Computed values

Task: estimate the DFT (PBEsol) result for indium incorporated on the cadmium sublattice (site 1 of 5) in monoclinic ordered CdS0.2Te0.8 (Cm, no. 8) (1 in 15) (remark: doubtful).
Answer: substitution energy 0.73 eV

Task: estimate the GAM result for a neutral Ta-on-Hf antisite in HfTaB4 (P6/mmm) (54-atom cell).
Answer: density of states within about 0.4 eV of the Fermi level 0.245 states/eV per atom

Task: estimate the optB88-vdW result for the (100) surface of Mg2Pd2In3 (C2/m) (9.1 Å film).
Answer: work function 3.83 eV

Task: estimate the DFT (r2SCAN) result for the tetragonal BaIr2Sn2(101) surface (I4/mmm, no. 139) (8.3 Å film).
Answer: calculated band gap 0.00 eV

Task: estimate the DFT (r2SCAN) result for cubic ordered SrMg0.5Zn0.5 (Fm-3m, no. 225).
Answer: density of states within about 0.2 eV of the Fermi level 0.757 states/eV per atom and mean Fermi velocity 5.044 10⁵ m/s

Q: What does r2SCAN+rVV10 give for a neutral vacancy on the titanium sublattice in tetragonal CaTi2Ga4 (I4/mmm, no. 139) (28-atom cell)?
A: The density of states within about 0.4 eV of the Fermi level is 0.717 states/eV per atom.

Task: estimate the DFT (r2SCAN) result for a neutral vacancy on the titanium sublattice (site 2 of 2) in trigonal Ti3FeS6 (P-31c, no. 163) (40-atom cell).
Answer: density of states within about 0.4 eV of the Fermi level 0.438 states/eV per atom, spin polarisation near the Fermi level -46.22 %, net spin moment of the cell 15.83 μB and largest spin moment on one atom 3.648 μB

Task: estimate the DFT (r2SCAN) result for the tetragonal IrPdZnSn(100) surface (I-4m2, no. 119) (12.4 Å film).
Answer: surface energy 1.22 J/m²

Q: What does r2SCAN+rVV10 give for a neutral vacancy on the vanadium sublattice (site 4 of 5) in triclinic V5O12 (P1, no. 1) (34-atom cell, O-rich) (remark: doubtful: it includes the strain energy of another functional's geometry)?
A: The formation energy is 3.36 eV.

Q: What does DFT (PBEsol) give for tetragonal FeRuCo4Ga8 (P4/mmm, no. 123)?
A: The net magnetic moment is 0.05 μB per atom.

Q: What does DFT (r2SCAN) give for monoclinic Zr3TiCo4Ge4 (Cm, no. 8)?
A: The volume is 15.2 Å³ per atom.

Task: estimate the DFT (r2SCAN) result for a neutral Ga interstitial in Ga3P2As (P3m1) (48-atom cell).
Answer: largest shift of a host atom 0.210 Å

Task: estimate the hybrid DFT (HSE06) result for a (100) film of HfTiV2O8 (about 10 Å thick (on the ordered crystal's own axes)) (remark: doubtful).
Answer: electron affinity 6.02 eV

Q: What does DFT (PBEsol) give for the monoclinic MgY2Te4(001) surface (C2/m, no. 12) (13.1 Å film)?
A: The ionization potential is 4.48 eV.

Task: estimate the r2SCAN+D3(BJ) result for BaTeS (P21/m) (remark: doubtful: the cells may differ in a second way, such as a distortion that only some of them made, so their differences needn't come from the stated change).
Answer: lattice constant c 10.48 Å

Task: estimate the DFT (PBEsol) result for a (010) film of TiPt2 (about 8 Å thick, with Ni for the outermost Pt).
Answer: net magnetic moment 0.14 μB per atom

Q: What does DFT (r2SCAN) give for a neutral Ni-on-Ti antisite (9-fold site) in HfTi2Ni2Si3 (Pm) (32-atom cell)?
A: The density of states within about 0.4 eV of the Fermi level is 0.733 states/eV per atom.

Q: What does SevenNet-0 (machine-learned potential) give for the orthorhombic AgGaO2(100) surface (Pna2_1, no. 33) (10.9 Å film)?
A: The surface energy is 0.71 J/m².

Task: estimate the r2SCAN+rVV10 result for a neutral aluminum-on-titanium antisite in hexagonal Ti3Ir2NiAl3 (P-62m, no. 189) (27-atom cell) (remark: doubtful: the average over energy may be far from the value at the Fermi level itself, and can even change the other way).
Answer: density of states within about 0.4 eV of the Fermi level 0.409 states/eV per atom

Q: What does DFT (PBEsol) give for the (100) surface of Pt5In (C2/m) (9.2 Å film)?
A: The surface energy is 1.55 J/m².

Q: What does DFT (r2SCAN) give for the orthorhombic Mg4La2PtPd(010) surface (Amm2, no. 38) (10.7 Å film)?
A: The surface energy is 1.03 J/m².

Task: estimate the DFT (PBEsol) result for a neutral vacancy on the phosphorus sublattice (5-fold site) in tetragonal Ca2Ir4ZnP3 (P-4m2, no. 115) (30-atom cell).
Answer: density of states within about 0.4 eV of the Fermi level 0.348 states/eV per atom

Q: What does DFT (PBEsol) give for CoPt4 (I4/mmm)?
A: The density of states within about 0.4 eV of the Fermi level is 1.264 states/eV per atom, the spin polarisation near the Fermi level is -16.01 % and the largest spin moment on one atom is 1.969 μB.

Q: What does DFT (r2SCAN) give for the monoclinic TaMo(010) surface (C2/m, no. 12) (6.8 Å film)?
A: The work function is 4.75 eV.